Computed values

Crystal  System  Method  Remark  Result
the reaction AlH* → Al* + H* on Al/Ru-terminated RuAl(110)  -  harmonic transition-state theory on rev-vdW-DF2  this method missed its lab check on barriers  base-10 logarithm of the per-site reverse rate constant in s⁻¹ at 300 °C and unit coverages 11.3
the reaction CH2CH2I* → C2H4* + I* on Co(0001)  -  harmonic transition-state theory on RPBE//rev-vdW-DF2  no saddle, as the path falls straight to the products; a reactant or product has no intact minimum  base-10 logarithm of the per-site reverse rate constant in s⁻¹ at 300 °C and unit coverages -7.8
reaction Rh(EtCp)(CO)2* → Rh(CO)2* + (EtCp)* on Rh(111)  -  harmonic transition-state theory on RPBE//rev-vdW-DF2  a ligand is bound by another atom than usual; it probably has a faster way to split; DFT didn't follow the whole path  base-10 logarithm of the per-site reverse rate constant in s⁻¹ at 300 °C and unit coverages 5.8
SiClF3* dissociation into SiF3* and Cl* on the Si-terminated (112) surface of tetragonal WSi2 with 9.6 preadsorbed F atoms per nm²  in-plane cell area 1.24 nm²  harmonic transition-state theory on rev-vdW-DF2  this method missed its lab check on clean surfaces' barriers; the surface itself rearranges; the layer rearranges into a higher form than its reference, and a lower one may exist; an adsorbed state may be short-lived; the barrier may be too high, as the path starts above the reactants' lowest state; may include a further rebuilding of the surface  base-10 logarithm of the per-site reverse rate constant in s⁻¹ at 300 °C and unit coverages -4.2
MoO(OH)Cl2* + H* -> MoOCl2* + H2O* step on the Si-terminated Mo5Si3(110) slab  -  harmonic transition-state theory on r2SCAN+rVV10//rev-vdW-DF2  the same calculation in rev-vdW-DF2 missed its lab check on barriers; close to its periodic image, so may depend on the cell's size; the barrier may be far too high, as the path may not begin at the reactant's lowest pose; only an estimate, as no saddle converged  base-10 logarithm of the per-site reverse rate constant in s⁻¹ at 300 °C and unit coverages 4.3
the reaction SiH3CH3* → CH3* + SiH3* on Ru/Si-terminated CsCl-type RuSi(110) precovered with 6.2 CO per nm²  0.97 nm² cell  harmonic transition-state theory on r2SCAN+rVV10//rev-vdW-DF2  the same calculation in rev-vdW-DF2 missed its lab check on clean surfaces' barriers; the surface itself rearranges  base-10 logarithm of the per-site reverse rate constant in s⁻¹ at 300 °C and unit coverages -0.2; log10 of the reactive sticking coefficient at 300 °C, neglecting site blocking by the layer -6.8
HCOOH* → HCOO* + H* on EtCp-precovered Ru(10-15) (1.8 EtCp/nm²)  in-plane cell area 1.69 nm²  harmonic transition-state theory on RPBE//rev-vdW-DF2  -  base-10 logarithm of the per-site reverse rate constant in s⁻¹ at 300 °C and unit coverages 0.7
HCOOH* → CHOH* + O* on Mo(110) precovered with 5.3 I/nm²  in-plane cell area 1.12 nm²  harmonic transition-state theory on RPBE//rev-vdW-DF2  -  base-10 logarithm of the per-site reverse rate constant in s⁻¹ at 300 °C and unit coverages 3.5
SiHCl3* → SiHCl2* + Cl* on the Si-terminated Mo3Si(110) surface with 3.0 CO/nm² preadsorbed  in-plane cell area 1.35 nm²  harmonic transition-state theory on RPBE//rev-vdW-DF2  DFT didn't follow the whole path  base-10 logarithm of the per-site reverse rate constant in s⁻¹ at 300 °C and unit coverages 4.2
elementary step H2* → 2H* on Ir(211) in the presence of 1.8 CH2CHCH2* per nm²  in-plane cell area 1.09 nm²  harmonic transition-state theory on optB88-vdW//rev-vdW-DF2  the same calculation in rev-vdW-DF2 missed its lab check on clean surfaces' barriers; the saddle is mainly another motion than the bond's breaking  base-10 logarithm of the per-site reverse rate constant in s⁻¹ at 300 °C and unit coverages 0.6; log10 of the reactive sticking coefficient at 300 °C, neglecting site blocking by the layer -2.2
SiH2F2* → SiH2F* + F* on Co/Si-terminated CoSi2(110)  -  harmonic transition-state theory on r2SCAN+rVV10//rev-vdW-DF2  the same calculation in rev-vdW-DF2 missed its lab check on barriers; a lower path, on which other bonds change too, may exist; it probably has a faster way to split; a reactant or product has no intact minimum  base-10 logarithm of the per-site reverse rate constant in s⁻¹ at 300 °C and unit coverages -1.1
the reaction SiH4* → SiH3* + H* on Si-terminated TaSi2(10-12) precovered with 3.9 N(CH3)2 per nm²  1.53 nm² cell  harmonic transition-state theory on optB88-vdW//rev-vdW-DF2  the same calculation in rev-vdW-DF2 missed its lab check on clean surfaces' barriers; the surface itself rearranges; the layer rearranges into a higher form than its reference, and a lower one may exist  base-10 logarithm of the per-site reverse rate constant in s⁻¹ at 300 °C and unit coverages 7.8